DFT results

According to r²SCAN+rVV10, Br on N's site in free-standing monolayer h-BN (remark: a further charge may be stable) has a preferred charge state when the Fermi level lies at the middle of the band gap of 0.00 e. According to dielectric-dependent range-separated hybrid r²SCAN, Sn substitutional at the Bi site of freestanding single-layer BiOCl has a preferred charge state when the Fermi level lies at the middle of the band gap of 1 e, a most positive stable charge state of 1 e and a most negative stable charge state of -1 e. At the r²SCAN+rVV10 level, S on W's site in free-standing monolayer WS2 (2H) under 4% biaxial tension shows a preferred charge state when the Fermi level lies at the middle of the band gap of 0.00 e. At the r²SCAN+rVV10 level, Co_ad on free-standing ML phosphorene shows a preferred charge state when the Fermi level lies at the middle of the band gap of 0.00 e. According to rev-vdW-DF2, an adatom of Ru on free-standing monolayer 2H-MoS2 has a preferred charge state when the Fermi level lies at the middle of the band gap of 0.00 e. According to hybrid DFT (HSE06), Re_W in free-standing monolayer 2H-WSe₂ under 2% biaxial tensile strain has a preferred charge state when the Fermi level lies at the middle of the band gap of 1 e, a most positive stable charge state of 1 e and a most negative stable charge state of 0.00 e. At the r²SCAN+rVV10 level, an adatom of H on the S face on free-standing monolayer MoSSe (Janus 2H) shows a preferred charge state when the Fermi level lies at the middle of the band gap of 1 e. According to dielectric-dependent range-separated hybrid r²SCAN, Si adatom on free-standing monolayer 2H-MoSe₂ has a preferred charge state when the Fermi level lies at the middle of the band gap of 0.00 e, a most positive stable charge state of 2 e and a most negative stable charge state of 0.00 e. At the hybrid DFT (HSE06) level, free-standing 1T-PtSe₂ monolayer with Ni at the Pt site shows a preferred charge state when the Fermi level lies at the middle of the band gap of 0.00 e, a most positive stable charge state of 0.00 e and a most negative stable charge state of -1 e. According to hybrid DFT (HSE06), Br substitutional at the Se site of freestanding single-layer InSe has a preferred charge state when the Fermi level lies at the middle of the band gap of 1 e, a most positive stable charge state of 1 e and a most negative stable charge state of -1 e. According to r²SCAN+rVV10, Os adatom on free-standing monolayer 2H-MoTe₂ has a preferred charge state when the Fermi level lies at the middle of the band gap of 0.00 e. According to hybrid DFT (HSE06), In-doped puckered SnSe monolayer, In on the Sn sublattice, free-standing has a preferred charge state when the Fermi level lies at the middle of the band gap of -1 e, a most positive stable charge state of 1 e and a most negative stable charge state of -1 e. At the dielectric-dependent range-separated hybrid r²SCAN level, isolated Ni adatom on an unsupported 1T-SnS₂ monolayer (remark: a charge is only barely stable) shows a preferred charge state when the Fermi level lies at the middle of the band gap of 1 e, a most positive stable charge state of 2 e and a most negative stable charge state of -1 e. According to dielectric-dependent range-separated hybrid r²SCAN, Mg substitutional at the Si site of freestanding single-layer MoSi₂N₄ has a preferred charge state when the Fermi level lies at the middle of the band gap of -1 e, a most positive stable charge state of 0.00 e and a most negative stable charge state of -2 e. According to dielectric-dependent range-separated hybrid r²SCAN, free-standing 1T-HfSe₂ monolayer with Cl at the Se site has a preferred charge state when the Fermi level lies at the middle of the band gap of 1 e, a most positive stable charge state of 1 e and a most negative stable charge state of 0.00 e. At the hybrid DFT (HSE06) level, a vacancy of S in free-standing monolayer WSSe (Janus 2H) shows a preferred charge state when the Fermi level lies at the middle of the band gap of 0.00 e, a most positive stable charge state of 0.00 e and a most negative stable charge state of -1 e. According to r²SCAN+rVV10, S on Se's site in free-standing monolayer 1T-ZrSe2 has a preferred charge state when the Fermi level lies at the middle of the band gap of 0.00 e. According to r²SCAN+rVV10, Ni on Pd's site in free-standing monolayer PdS2 (pentagonal) has a preferred charge state when the Fermi level lies at the middle of the band gap of 0.00 e. At the rev-vdW-DF2 level, NH-for-S substitution in a free-standing octahedral (1T) HfS₂ monolayer shows a preferred charge state when the Fermi level lies at the middle of the band gap of 0.00 e. At the r²SCAN+rVV10 level, free-standing 1T-PtS₂ monolayer with C at the S site shows a preferred charge state when the Fermi level lies at the middle of the band gap of 0.00 e. At the r²SCAN+rVV10 level, an adatom of As on free-standing monolayer arsenene (buckled honeycomb) shows a preferred charge state when the Fermi level lies at the middle of the band gap of 0.00 e. At the rev-vdW-DF2 level, O on Te's site in free-standing monolayer 2H-WTe2 shows a preferred charge state when the Fermi level lies at the middle of the band gap of 0.00 e.